Calculated properties

RPBE//r2SCAN+rVV10 gives the etch step (*Si)2(*SiF)Si• + CH2F2(g) → (*Si)2(*SiF)SiF + CH2F(g) (the dangling bond taking F from CH2F2) on Si(100)-2×1 with the dangling bond of every dimer atom saturated by one F (periodic slab with a lateral area of 1.18 nm²) (remark: not checked against measurements) an adsorption energy before reaction (negative if bound) of 0.09 eV, a reaction energy (from the separated reactants to the separated products) of -0.39 eV, a reaction energy (from the separated reactants to the adsorbed products, before desorption) of -0.27 eV and a desorption energy of the gaseous product of -0.12 eV.

ωB97M-V//r2SCAN+rVV10 with a CCSD(T) cluster correction predicts that the reaction O-AlMe(OiPr)* + NH3 → O-Al(NH2)(OiPr)* + CH4 (co-reactant's ligand exchange; following O-H* + AlMe2(OiPr) → O-AlMe(OiPr)* + CH4; the grafted Al is bonded to one O and one OH of the surface) on α-cristobalite SiO<sub>2</sub>(101) surface with a single-silanol density of 4.9 nm⁻² (1.63 nm² slab cell) (remark: not checked against measurements) has an adsorption energy before reaction (negative if bound) of -0.81 eV, a reaction energy (from the separated reactants to the separated products) of -0.68 eV, a reaction energy (from the separated reactants to the adsorbed products, before desorption) of -0.85 eV and a desorption energy of the gaseous product of 0.17 eV.